Task: estimate the PBEsol (partly with r2SCAN force constants) + Boltzmann transport (3- and 4-phonon and isotope scattering) result for wurtzite AlN [P6_3mc] (remark: only informally compared with measurements).
Answer: lattice thermal conductivity at 300 K (perpendicular to c) 321 W/(m K) and lattice thermal conductivity at 300 K (along c) 297 W/(m K)
In experiments on it, the thermal conductivity is 260 W/(m K) (wurtzite).

Q: What does HSE06 (partly with r2SCAN force constants) + T-matrix and Boltzmann transport give for the point defect Zn(Ga) in monoclinic Ga2O3 (Ga_tet site, q = -1, direction-averaged, no scattering from free electrons or holes) (remark: the same calculation in r2SCAN missed its lab check on dopants that give free carriers; the defect's scattering is probably a little low)?
A: The lattice thermal conductivity at 300 K (1e17 defects/cm³) is 16.2 W/(m K), the lattice thermal conductivity at 300 K (1e18 defects/cm³) is 16.2 W/(m K), the lattice thermal conductivity at 300 K (1e19 defects/cm³) is 16.2 W/(m K), the lattice thermal conductivity at 300 K (1e20 defects/cm³) is 15.5 W/(m K) and the lattice thermal conductivity at 300 K (1e21 defects/cm³) is 12.0 W/(m K).